{"formula": "V3CrRu4", "sg": "Im-3m", "xc": "SevenNet-l3i5 (machine-learned potential)", "remark": "doubtful: the cell and its end members may not have kept one structure", "energy of mixing from VRu and CrRu in the Pm-3m structure [meV/atom]": -11.35}